Within HSE06, hydrogen in an interstitial position (H_i) in ordered inverse spinel zinc orthostannate [No. 91] (remark: a lower state may be missing) is found to have a max. stable charge state q of 1 e and a lower limit of the stable charge states of 0.00 e.

Within r2SCAN on HSE06 geometries, a defect pair of silicon on the zirconium site and chlorine on the oxygen site (Si_Zr–Cl_O) in monoclinic zirconium dioxide [No. 14] (charge 0, spin 1/2, on the O site with 3 Zr at a mean 2.09 Å, about C1 symmetry, nucleus: Zr with 7 O at 2.05 to 2.31 Å, 3.3 Å from the atom with the most spin) (remark: not checked against measurements; this charge is never the stable one) is found to have an e²qQ/h (⁹¹Zr) of -22.5 MHz.

Within r2SCAN+rVV10//rev-vdW-DF2, the reaction Ti(C6H6)2* → Ti(cyclo[CCHCHCHCHCH])(C6H6)* + H* on Si-terminated C54-TiSi2(111) precovered with 7.7 CH3 per nm² (1.82 nm² cell) (remark: the same calculation in rev-vdW-DF2 missed its lab check on clean surfaces' barriers; the surface itself rearranges; the layer rearranges into a higher form than its reference, and a lower one may exist; the barrier may be too low, as DFT didn't follow the whole path) is found to have an activation energy (E_a) relative to the adsorbed reactant state of 2.39 eV and a saddle-point energy with respect to the gaseous reactant of 1.79 eV.

An ordered monolayer of the thiol C11H22S (R-SH → RS* + ½ H2, R = undec-10-enyl) on pristine Al(111) (4.15 molecules per nm², 2 per cell) was studied in optB88-vdW on rev-vdW-DF2 geometries (remark: this kind of calculation missed its lab check; such changes were mostly too negative; noisy by about 0.05 eV; a thicker slab binds a little more weakly), where its work function difference (coated minus uncoated) equals -0.47 eV.

Within PBEsol, randomly distributed Al vacancies in Cu2Al3 [No. 164] (6.0 per 100 lattice sites, or 10% of the Al sites) is found to have a shortest Cu–Cu distance of 2.47 Å, a minimum Cu–Al nearest-neighbor distance of 2.33 Å and a shortest Al–Al distance of 2.67 Å.

Zn_2/Si(100)-p(2×2), clean, asymmetric dimers (lowest form found, unreacted with the surface) was studied in HSE06+D3(BJ)//r2SCAN+rVV10 (remark: the same calculation in r2SCAN+rVV10 missed its lab check), where its cluster binding energy per atom vs. separated adatoms on the surface (positive = bound) equals 0.16 eV, its E_detach (one atom to an isolated adatom) equals 0.32 eV and its energy released per atom on forming the adsorbed cluster from free gas-phase atoms (positive if exothermic) equals 1.47 eV.

Within LAK on r2SCAN geometries, an O atom (bonded to 1 Ga and 3 Zn at 1.89 to 2.01 Å) in a-Ga-Zn-O (cation ratio Ga:Zn = 1:5) (defect-free, quenched sample 5) (remark: such values missed their lab check; a learned potential made the glass) is found to have a C_Q(¹⁷O) of 2.61 MHz.

Y on Pd's site in Pd2Si [P-62m] (the lowest of the inequivalent sites) was studied in RPBE on r2SCAN geometries (remark: not checked against measurements), where its dissolution energy of Y with elemental bulk Y and Pd as reference states equals -0.58 eV.